Simulation summary

Crystal	Space group	Functional	Result
monoclinic MnPd₃Pt₄	C2/m	r2SCAN meta-GGA	electrons per atom (filled shells, Mn 3d) 5.4; band centre from the Fermi level (filled shells, Mn 3d) -3.10 eV; electrons per atom (filled shells, Pd 4d) 9.3; band centre from the Fermi level (filled shells, Pd 4d) -2.69 eV; electrons per atom (filled shells, Pt 5d) 9.0; band centre from the Fermi level (filled shells, Pt 5d) -3.33 eV
monoclinic Ag₆Au₅Ga	C2/m	r2SCAN meta-GGA	electrons per atom (filled shells, Ga 4p) 2.6; band centre from the Fermi level (filled shells, Ga 4p) -3.81 eV
orthorhombic Pd₆Ag₅Te	Immm	r2SCAN meta-GGA	electrons per atom (filled shells, Pd 4d) 9.4; band centre from the Fermi level (filled shells, Pd 4d) -2.54 eV; electrons per atom (filled shells, Ag 4d) 9.9; band centre from the Fermi level (filled shells, Ag 4d) -4.37 eV; electrons per atom (filled shells, Te 5s) 1.7; band centre from the Fermi level (filled shells, Te 5s) -12.88 eV
triclinic BiV₅O₁₀	P1	r2SCAN+U	electrons per atom (filled shells, O 2p) 4.9; band centre from the valence band top (filled shells, O 2p) -4.68 eV
C8H20AgBiI5N	P-1	r2SCAN+rVV10	electrons per atom (filled shells, Ag 4d) 9.9; band centre from the valence band top (filled shells, Ag 4d) -2.54 eV; electrons per atom (filled shells, Bi 6s) 2.0; band centre from the valence band top (filled shells, Bi 6s) -10.10 eV; electrons per atom (filled shells, Bi 6p) 2.3; band centre from the valence band top (filled shells, Bi 6p) -3.29 eV
Cs4AgI2Cl	P2/m	r2SCAN+rVV10	electrons per atom (filled shells, Cs 5p) 6.0; band centre from the valence band top (filled shells, Cs 5p) -8.62 eV; electrons per atom (filled shells, Ag 4d) 10; band centre from the valence band top (filled shells, Ag 4d) -2.88 eV; electrons per atom (filled shells, I 5p) 5.7; band centre from the valence band top (filled shells, I 5p) -2.10 eV
Ba3PbCl8	I4/mmm	r2SCAN+rVV10	electrons per atom (filled shells, Ba 5p) 6.0; band centre from the valence band top (filled shells, Ba 5p) -10.42 eV; electrons per atom (filled shells, Pb 6s) 2.0; band centre from the valence band top (filled shells, Pb 6s) -5.64 eV; electrons per atom (filled shells, Pb 6p) 1.2; electrons per atom (filled shells, Cl 3p) 5.7
CeOBr2	P63/mmc	r2SCAN+rVV10	electrons per atom (filled shells, Br 4p) 5.2; band centre from the valence band top (filled shells, Br 4p) -1.51 eV
IrPtGe6S2	P-1	r2SCAN meta-GGA	electrons per atom (filled shells, Ir 5d) 8.1; band centre from the Fermi level (filled shells, Ir 5d) -3.15 eV; electrons per atom (filled shells, Pt 5d) 8.9; band centre from the Fermi level (filled shells, Pt 5d) -4.04 eV; electrons per atom (filled shells, Ge 4s) 1.6; band centre from the Fermi level (filled shells, Ge 4s) -8.19 eV
monoclinic LiSrBO₃	P2₁/c	r2SCAN meta-GGA	electrons per atom (filled shells, B 2p) 1.1; band centre from the valence band top (filled shells, B 2p) -4.07 eV; electrons per atom (filled shells, O 2p) 5.1; band centre from the valence band top (filled shells, O 2p) -2.37 eV
Ca2Zn3Ga	Cm	r2SCAN meta-GGA	electrons per atom (filled shells, Zn 3d) 10; band centre from the Fermi level (filled shells, Zn 3d) -7.32 eV; electrons per atom (filled shells, Ga 4s) 1.6; band centre from the Fermi level (filled shells, Ga 4s) -6.17 eV; electrons per atom (filled shells, Ga 4p) 3.6; band centre from the Fermi level (filled shells, Ga 4p) -1.98 eV
LaPt3As	P4/nmm	r2SCAN meta-GGA	electrons per atom (filled shells, La 5d) 2.0; band centre from the Fermi level (filled shells, La 5d) -3.44 eV; electrons per atom (filled shells, La 4f) 0.2; band centre from the Fermi level (filled shells, La 4f) -2.38 eV; electrons per atom (filled shells, Pt 5d) 8.9; band centre from the Fermi level (filled shells, Pt 5d) -3.48 eV
triclinic C₁₃H₁₃FN₂O₃	P1̄	r2SCAN+rVV10	electrons per atom (filled shells, C 2p) 2.6; band centre from the valence band top (filled shells, C 2p) -5.81 eV; electrons per atom (filled shells, H 1s) 0.7; band centre from the valence band top (filled shells, H 1s) -6.15 eV; electrons per atom (filled shells, O 2p) 4.3; band centre from the valence band top (filled shells, O 2p) -4.84 eV
hexagonal Y₂Ni₃Cu	P6₃/mmc	r2SCAN meta-GGA	electrons per atom (filled shells, Y 4d) 2.3; band centre from the Fermi level (filled shells, Y 4d) -2.50 eV; electrons per atom (filled shells, Ni 3d) 8.9; band centre from the Fermi level (filled shells, Ni 3d) -1.86 eV; electrons per atom (filled shells, Cu 3d) 9.7; band centre from the Fermi level (filled shells, Cu 3d) -3.36 eV
hexagonal Ba₂Pd₃In₆	P6̄2m	r2SCAN meta-GGA	electrons per atom (filled shells, Ba 5p) 5.9; band centre from the Fermi level (filled shells, Ba 5p) -13.70 eV; electrons per atom (filled shells, Pd 4d) 9.5; band centre from the Fermi level (filled shells, Pd 4d) -2.85 eV; electrons per atom (filled shells, In 5s) 1.3; band centre from the Fermi level (filled shells, In 5s) -5.25 eV
monoclinic RbAgVTe₃	P2₁/m	r2SCAN+rVV10	electrons per atom (filled shells, Rb 4p) 6.0; band centre from the Fermi level (filled shells, Rb 4p) -11.73 eV; electrons per atom (filled shells, Ag 4d) 9.8; band centre from the Fermi level (filled shells, Ag 4d) -4.80 eV; electrons per atom (filled shells, V 3d) 3.8; band centre from the Fermi level (filled shells, V 3d) -1.68 eV
orthorhombic Au₄Zn₂Ga	Cmcm	r2SCAN meta-GGA	electrons per atom (filled shells, Ga 4p) 2.5; band centre from the Fermi level (filled shells, Ga 4p) -4.06 eV
rhombohedral MnCr₂GeTe₆	R3	r2SCAN+rVV10	electrons per atom (filled shells, Mn 3d) 5.5; band centre from the Fermi level (filled shells, Mn 3d) -3.53 eV; electrons per atom (filled shells, Cr 3d) 4.9; band centre from the Fermi level (filled shells, Cr 3d) -2.33 eV; electrons per atom (filled shells, Ge 4s) 1.7; band centre from the Fermi level (filled shells, Ge 4s) -7.78 eV
trigonal RbTlMo₂O₈	P3̄m1	r2SCAN meta-GGA	electrons per atom (filled shells, Rb 4p) 6.0; band centre from the valence band top (filled shells, Rb 4p) -7.79 eV; electrons per atom (filled shells, Tl 6s) 0.7; band centre from the valence band top (filled shells, Tl 6s) -5.62 eV; electrons per atom (filled shells, Tl 6p) 0.6; band centre from the valence band top (filled shells, Tl 6p) -3.40 eV
tetragonal Y₂Ti₂O₅Te₂	I4/mmm	r2SCAN+rVV10	electrons per atom (filled shells, Y 4d) 1.6; band centre from the Fermi level (filled shells, Y 4d) -3.84 eV; electrons per atom (filled shells, Ti 3d) 2.0; band centre from the Fermi level (filled shells, Ti 3d) -5.99 eV; electrons per atom (filled shells, O 2p) 4.9; band centre from the Fermi level (filled shells, O 2p) -5.35 eV
triclinic C₁₆H₁₄CoN₄O₂S₂	P1̄	r2SCAN+rVV10	electrons per atom (filled shells, Co 3d) 7.3; band centre from the valence band top (filled shells, Co 3d) -2.08 eV; electrons per atom (filled shells, C 2p) 2.6; band centre from the valence band top (filled shells, C 2p) -5.55 eV; electrons per atom (filled shells, O 2p) 4.5; band centre from the valence band top (filled shells, O 2p) -4.14 eV
C18H24CuN2O16S2	P-1	r2SCAN+rVV10	electrons per atom (filled shells, C 2p) 2.6; band centre from the valence band top (filled shells, C 2p) -5.46 eV; electrons per atom (filled shells, O 2p) 4.8; band centre from the valence band top (filled shells, O 2p) -4.44 eV; electrons per atom (filled shells, S 3p) 1.4; band centre from the valence band top (filled shells, S 3p) -7.60 eV
monoclinic NiAl₂Cl₈	C2/c	r2SCAN+U+rVV10	electrons per atom (filled shells, Ni 3d) 8.3; band centre from the valence band top (filled shells, Ni 3d) -3.08 eV; electrons per atom (filled shells, Al 3p) 1.5; electrons per atom (filled shells, Cl 3p) 5.5; band centre from the valence band top (filled shells, Cl 3p) -1.73 eV
trigonal Hf₃TaMn₃Fe₅	P3m1	r2SCAN meta-GGA	electrons per atom (filled shells, Hf 5d) 3.2; band centre from the Fermi level (filled shells, Hf 5d) -2.21 eV; electrons per atom (filled shells, Ta 5d) 4.0; band centre from the Fermi level (filled shells, Ta 5d) -2.27 eV; electrons per atom (filled shells, Mn 3d) 5.9; band centre from the Fermi level (filled shells, Mn 3d) -1.77 eV